crystal & case & functional & remark & q for all EF within the Si band gap [e] \\
\hline
near-interface O vacancy in SiO2/Si(001) & z = 1.5 Å into a-SiO2 (z = 0 at interface 2), bonding neighbors: 2 Si & r2SCAN meta-GGA & one site in one model; shallow levels aren't counted & 0.00 \\